DFT results

Crystal & Symmetry & System & Functional & Remark & Result \\
\hline
substitutional S at a lattice site 0.7 Å below the stepped Rh(211) surface & - & S displaced from the lattice site after relaxation & RPBE on rescaled rev-vdW-DF2 geometries & the same calculation in rev-vdW-DF2 missed its lab check on pure metals; metastable, as a structure with a displaced host atom lies over 1 eV lower & substitution energy ΔE$_{sub}$ (S reservoir: H$_2$S gas minus H$_2$, Rh reservoir: solid Rh) -0.47 eV \\
S at the (11-21)[1-100] symmetric tilt grain boundary in hcp Ru & - & one solute atom per 0.84 nm² & r²SCAN & only its sign was checked against measurements; the host has moments that may be an artifact & Δ(2γ_int) per solute atom in the Rice-Wang model, solute at its most stable site on either fracture surface (negative = embrittling) -3.58 eV; W$_{sep}$(segregated) − W$_{sep}$(clean), solute at the lowest-energy site on either fracture surface -0.68 J m-2 \\
fluorinated silicate glass (SiOF) containing 7 at.% F (Si$_{36}$F$_8$O$_{68}$ cell) & - & reaction Si-O + HF → Si-F + H-O of one molecule with one Si-O bond, at one Si–O bond (1.62 Å) chosen for its low-lying transition state, where the attacked Si has 1 F and 3 O neighbors and the leaving O has 2 Si neighbors and a bond angle of 122° & r2SCAN+rVV10 & this method missed its lab check on reaction energies; the glass is a bond-switching model; the attacked bond doesn't fully break & net reaction energy E$_{rxn}$ (reference: molecule in vacuum and empty glass matrix, negative values favorable) -0.22 eV \\
monoclinic ZrO2 & P21/c & vacancy of O next to a vacancy of Zr, charge -1, spin 1/2, on the O site with 3 Zr at a mean 2.09 Å, about C1 symmetry, nucleus: O with 2 Zr at 2.15 to 2.22 Å, with the most spin & HSE & this charge is never the stable one & ¹⁷O A-tensor eigenvalue of smallest magnitude 86.3 MHz; oxygen-17 hyperfine interaction tensor eigenvalue with the middle absolute value 87.5 MHz; largest-magnitude principal value of the ¹⁷O hyperfine tensor -302 MHz; core correction A$_{1c}$ to the ¹⁷O Fermi-contact hyperfine coupling 111 MHz \\
CuAu-ordered GaAlAs2 & P-4m2 & interstitial Si, an ordered alloy & DD-RSH-CAM & a charge may not be stable; a lower state may be missing; the guest may have taken a host atom's site; this method missed its lab check & E(4+/2+) - E$_{VBM}$ 0.22 eV; E$_{CBM}$ - E(4+/2+) 1.81 eV \\
L21 Au$_2$ZrIn & - & DFT-r2SCAN optimised crystal structure & r2SCAN with spin–orbit coupling + Boltzmann transport with a constant mean free path & the same calculation in r2SCAN missed its lab check & ordinary Hall coefficient R$_0$ in the weak-field limit at 295 K (negative for electron-like carriers) -4.56 ×10⁻¹⁰ m³/C \\
wurtzite Al0.75Sc0.25N with Mg on 12.5% of the cation sites and compensating vacancies on 4.17% of the N sites & - & stress-free, one quasi-random Al30Sc12Mg6N46 cell, single domain & LDA & the same calculation in r2SCAN+rVV10 missed its lab check & piezo coefficient d33 33.9 pm/V; piezo coefficient d31 -11.7 pm/V; piezo coefficient d15 -2.7 pm/V; effective thin-film piezoelectric constant d33,f, clamped in plane, along c 16.97 pm/V \\
Cu$_2$Al$_3$ & P$\bar{3}$m1, trigonal & Al-site vacancy & r2SCAN + transition-state theory with r2SCAN vibrations & this method missed its lab check on diffusion in compounds; its lowest form is Cu vacancy plus Cu on Al's site & base-10 logarithm of the c-axis defect diffusivity in cm²/s at 300 °C -10.2 \\
surface-fluorinated β-Ga$_2$O$_3$(010), 11.6 F nm⁻² & - & reaction Ga* + 3 F* + 3 CH4(g) → Ga vacancy + Ga(CH3)3(g) + 3 HF(g) at a top Ga atom (originally bonded to 3 F and 2 O), 1.37 nm² supercell & r2SCAN+rVV10 & this method missed its lab check on which materials etch; the surface is metastable, as it has a lower form & overall reaction energy per atom removed 8.01 eV \\
Sb in place of one Al atom 4.7 Å below the Al-terminated θ-CuAl2(001) surface & - & - & rev-vdW-DF2 & - & Δz of Sb from the topmost clean-surface atoms (positive outward) -4.64 angstrom; Sb off-centering distance 0.13 angstrom; nearest Sb–Cu separation 2.67 angstrom; nearest Sb–Al separation 2.76 angstrom; net Bader charge of Sb -0.51 e; largest shift in a host atom's position 0.18 angstrom \\
amorphous In-Ga-Zn oxide (In:Ga:Zn = 3:2:1) & - & Ga atom (bonded to 4 O; 2.96 Å from the defect) at interstitial H (charge +1; as a hydroxyl; nearest metals Zn at 2.4 Å, Ga at 2.5 Å, In at 2.6 Å, In at 2.9 Å and Ga at 3.0 Å) & HSE06 on r2SCAN geometries & such values missed their lab check; a learned potential made the glass; the sign means little, as η is near 1 & ⁷¹Ga quadrupolar coupling constant C_Q -12.6 MHz \\
gas-phase dissociative ionization e⁻ + Mo(NMe2)3 → Mo(NMe2)2 + NMe2⁺ + 2 e⁻ & - & - & B2GP-PLYP-D3(BJ)//ωB97X-D3(BJ) & not checked against measurements; a ground state's spin is unsure; the ion is taken intact, though it has a lower isomer & minimum energy thermochemically required for the reaction at 0 K 12.06 eV \\
β-Si3N4 & P63/m & Hf on Si's site, charge -1, spin 1/2, about Cs symmetry, nucleus: Hf with 5 N at 2.00 to 2.72 Å, part of the defect and with the most spin & HSE & - & spin-up minus spin-down electron count in the atom's Voronoi cell 0.380 electrons; site-projected net spin of s character (PAW sphere) 0.003 electrons; net p-electron spin within the atom's projector augmented-wave sphere 0.007 electrons; atomic d spin population ρ$_d$ (PAW sphere) 0.298 electrons \\
H$_3$O⁺-mediated Si–O bond hydrolysis in Si(OSiH$_3$)$_2$(OH)–OSiH$_3$ (SiO$_2$ cluster model) in aqueous solution & - & explicit solvation by 3 further H2O, 1 mol dm⁻³ etchant, by an associative mechanism & ωB97M-V/C-PCM//B3LYP-D4 & this method missed its lab check; probably too high, as the hydronium must stay beside the bond & largest free energy barrier at 25 °C measured from the reactants or any preceding minimum 95.2 kJ/mol; log10 of the pseudo-first-order Eyring rate constant per bond in s⁻¹ at 25 °C and 1 mol/L etchant -3.9 \\
O-site N in amorphous Ga-Zn mixed oxide ([Ga]:[Zn] = 1:1) & - & O site, first coordination shell in the undefected structure: 2 Ga (1.84, 1.86 Å) + 1 Zn (1.94 Å) & HSE06 (relaxed in HSE06) & a learned potential made the glass; not checked against measurements, and a related check on crystals missed; one site in one model & effective correlation energy U 0.62 eV \\
the gas-phase reaction Ta(NEt2)5 + H2O → Ta(NEt2)4(OH) + HNEt2 & - & - & r2SCAN-D4//PBE0-D3(BJ) & not checked against measurements; the reactants first form a complex; the barrier from the reactants' complex may be much higher & ΔH‡ (298 K), one step, relative to separated reactants -6.9 kJ/mol \\